Calculated properties

According to DSH, a neutral O vacancy (site 1 of 3) in MnBaAs2O8 (space group C2/m, monoclinic) (simulation box of 36 atoms) (remark: not the ground state) has a computed largest energy gap near the Fermi level of 3.533 eV, a computed occupied-unoccupied gap of 3.533 eV, a total spin moment per cell of 9 μ_B and a largest local spin magnetic moment μ_spin of 3.556 μ_B.

In experiments on Al5Lu3O12 (Ia-3d), the band gap is 7.0 eV (garnet). According to MS2, LuAG (Al5Lu3O12) has a computed largest energy gap near the Fermi level of 4.926 eV and a computed occupied-unoccupied gap of 4.926 eV.

At the r2SCAN+D3(BJ) level, Sb substituting for P in PH4I (space group P4/nmm) (1 in 8) shows a computed largest energy gap near the Fermi level of 4.187 eV and a computed occupied-unoccupied gap of 4.187 eV.

Experimentally, MnGeO3 (orthorhombic, Pbca) has an ordered moment of 4.27 μB (for Mn, 1.1 K, Mn II site). At the hybrid DFT (HSE06) level, MnGeO3 (space group Cmcm) (remark: not the ground state) shows a computed largest energy gap near the Fermi level of 2.699 eV, a computed occupied-unoccupied gap of 2.699 eV and a largest local spin magnetic moment μ_spin of 4.589 μ_B.

At the DFT (r2SCAN) level, Zn substituting for Mg in MgGeAs2 (space group I-42d, tetragonal) (1 of 8 replaced) shows a computed largest energy gap near the Fermi level of 1.060 eV and a computed occupied-unoccupied gap of 1.060 eV.

According to PBEsol+D3(BJ), a neutral P-on-As antisite (next to 1 Ga and 3 In) in In2Ga2P3As (space group Pm) (32-atom cell) has a computed largest energy gap near the Fermi level of 0.489 eV and a computed occupied-unoccupied gap of 0.489 eV.

As measured, undoped HfSrO3 (cubic perovskite, Pm-3m) has a band gap of 6.1 eV. According to hybrid DFT (HSE06), In substituting for Hf in tetragonal HfSrO3 (space group I4/mcm, tetragonal) (1 of 6 replaced) has a computed largest energy gap near the Fermi level of 5.688 eV, a computed occupied-unoccupied gap of 0.063 eV, a total spin moment per cell of 1 μ_B and a largest local spin magnetic moment μ_spin of 0.232 μ_B.

At the hybrid DFT (HSE06) level, In substituting for Hg in Zn2HgS2Te (space group Imm2, orthorhombic) (1 of 5 replaced) shows a computed largest energy gap near the Fermi level of 0.747 eV and a computed occupied-unoccupied gap of 0.000 eV.

According to hybrid DFT (HSE06), Hg substituting for Zn (next to 3 S and 1 Te) in Zn4SSeTe2 (space group R3m, rhombohedral) (1 of 16 replaced) has a computed largest energy gap near the Fermi level of 1.228 eV and a computed occupied-unoccupied gap of 1.228 eV.

At the r2SCAN+rVV10 level, the tin silicide SnSi9 (space group I-4, tetragonal) shows a computed largest energy gap near the Fermi level of 0.747 eV and a computed occupied-unoccupied gap of 0.747 eV.

According to hybrid DFT (HSE06), Ir substituting for Zn in zinc tungsten oxide ZnWO4 (space group P2/c, monoclinic) (1 of 4 replaced) (remark: doubtful) has a computed largest energy gap near the Fermi level of 2.043 eV, a total spin moment per cell of 0.250 μ_B and a largest local spin magnetic moment μ_spin of 0.100 μ_B.

According to hybrid DFT (HSE06), a neutral K vacancy in CrK2OF5 (space group C2/c, monoclinic) (simulation box of 36 atoms) (remark: doubtful: the result may owe much to the strain of another method's geometry) has a computed largest energy gap near the Fermi level of 1.366 eV and a computed occupied-unoccupied gap of 0.394 eV.